Calculated properties

LAK on r²SCAN geometries gives a Zn atom (neighbours O at 1.97, 2.00, 2.01 and 2.05 Å; H at 1.78 Å; nearest metal Zn at 2.62 Å; 1.78 Å from the defect) at interstitial H (charge 0; as H on metal; nearest metals Zn at 1.8 Å, Zn at 1.8 Å, Zn at 2.0 Å, Zn at 2.6 Å and Ga at 2.8 Å) in a-GaZnO (Ga:Zn = 1:2) (remark: a learned potential made the glass; the structure isn't a minimum in HSE06; this form is never the stable one in HSE06) a s-orbital spin population in the atom's PAW sphere of -0.010 electrons, a p-orbital spin population in the atom's PAW sphere of -0.002 electrons and a d contribution to the atomic spin moment inside the PAW sphere of 0.074 electrons. DFT (r2SCAN) predicts that an O atom (neighbours Ga at 1.81 Å (which has 3 O), Zn at 1.88 Å (4 O), Zn at 1.93 Å (5 O); 2.7 Å from the defect) at an O vacancy holding one H (charge 0; as H on metal; the missing O was bonded to 2 Ga and 1 Zn; nearest metals Zn at 1.8 Å, Ga at 1.9 Å, Zn at 2.5 Å, Ga at 2.8 Å and Ga at 3.3 Å) in a-GaZnO (Ga:Zn = 1:1) (remark: a learned potential made the glass; this form is never the stable one in HSE06) has a s-orbital spin population in the atom's PAW sphere of 0.005 electrons and a p-orbital spin population in the atom's PAW sphere of 0.053 electrons. LAK on r²SCAN geometries gives an In atom (neighbours O at 2.06, 2.10, 2.13, 2.14 and 2.36 Å; nearest metal In at 3.35 Å; 5.59 Å from the defect) at an O vacancy holding one H (charge 0; as H on metal; the missing O was bonded to 1 In, 1 Ga and 1 Zn; nearest metals Ga at 1.9 Å, In at 2.0 Å, Zn at 2.3 Å, In at 2.8 Å and Ga at 3.0 Å) in amorphous In-Ga-Zn-O (In:Ga:Zn = 3:2:1) (remark: a learned potential made the glass; it may ionize in a larger cell; this form is never the stable one in HSE06) a s-orbital spin population in the atom's PAW sphere of 0.003 electrons, a p-orbital spin population in the atom's PAW sphere of 0.001 electrons and a d contribution to the atomic spin moment inside the PAW sphere of 0.000 electrons. DFT (r2SCAN) gives a Ga atom (neighbours O at 1.85, 1.86 and 1.92 Å; nearest metal Ga at 3.02 Å; 1.77 Å from the defect) with the most spin in its sphere at an O vacancy (charge +1; the missing O was bonded to 2 Ga and 2 Zn; nearest metals Ga at 1.8 Å, Zn at 2.1 Å, Ga at 2.4 Å, Zn at 2.5 Å and Ga at 3.4 Å) in amorphous Ga-Zn oxide (Ga:Zn = 2:1) (remark: a learned potential made the glass; this form is never the stable one in HSE06) a s-orbital spin population in the atom's PAW sphere of 0.156 electrons, a p-orbital spin population in the atom's PAW sphere of 0.128 electrons and a d contribution to the atomic spin moment inside the PAW sphere of 0.000 electrons. DFT (r2SCAN) predicts that an H atom (neighbours Zn at 1.79 Å (which has 5 O); nearest O at 2.39 and 2.60 Å) with the most spin in its sphere at interstitial H (charge 0; as H on metal; nearest metals Zn at 1.8 Å, Ga at 2.8 Å, Zn at 2.9 Å, Zn at 3.0 Å and Zn at 3.2 Å) in amorphous In-Ga-Zn oxide (In:Ga:Zn = 1:3:6) (remark: a learned potential made the glass; the structure isn't a minimum in HSE06; this form is never the stable one in HSE06) has a s-orbital spin population in the atom's PAW sphere of 0.298 electrons. HSE06 on r²SCAN geometries gives an O atom (neighbours Ga at 1.89 Å (which has 4 O), Zn at 1.92 Å (4 O), Zn at 2.12 Å (4 O), In at 2.29 Å (4 O); 3.18 Å from the defect) at an O vacancy (charge +1; the missing O was bonded to 2 In and 1 Zn; nearest metals Zn at 1.9 Å, In at 2.2 Å, In at 2.5 Å, Zn at 2.8 Å and Zn at 3.1 Å) in amorphous InGaZnO₄ generated with a cooling rate of 270 K/ps (remark: a learned potential made the glass; this form is never the stable one in HSE06) a s-orbital spin population in the atom's PAW sphere of 0.010 electrons and a p-orbital spin population in the atom's PAW sphere of 0.063 electrons. LAK on r²SCAN geometries gives a Zn atom (neighbours O at 1.97, 1.99 and 1.99 Å; H at 1.86 Å; nearest metal Ga at 2.57 Å; 1.86 Å from the defect) at an O vacancy holding one H (charge 0; as H on metal; the missing O was bonded to 2 In and 2 Zn; nearest metals Zn at 1.9 Å, In at 2.1 Å, In at 2.3 Å, Zn at 2.4 Å and Ga at 2.7 Å) in amorphous In-Ga-Zn oxide (In:Ga:Zn = 2:1:2) (remark: a learned potential made the glass; it may ionize in a larger cell; this form is never the stable one in HSE06) a s-orbital spin population in the atom's PAW sphere of 0.006 electrons, a p-orbital spin population in the atom's PAW sphere of 0.026 electrons and a d contribution to the atomic spin moment inside the PAW sphere of 0.025 electrons. LAK on r²SCAN geometries predicts that an O atom (neighbours Zn at 1.90 Å (which has 3 O), Zn at 2.01 Å (4 O), In at 2.11 Å (4 O), In at 2.33 Å (6 O); 2.67 Å from the defect) at an O vacancy (charge +1; the missing O was bonded to 2 In and 2 Zn; nearest metals In at 2.1 Å, Zn at 2.2 Å, In at 2.3 Å, Zn at 2.5 Å and Zn at 3.5 Å) in amorphous In-Ga-Zn-O (In:Ga:Zn = 2:1:1) (remark: a learned potential made the glass; it may ionize in a larger cell; this form is never the stable one in HSE06) has a s-orbital spin population in the atom's PAW sphere of 0.008 electrons and a p-orbital spin population in the atom's PAW sphere of 0.056 electrons.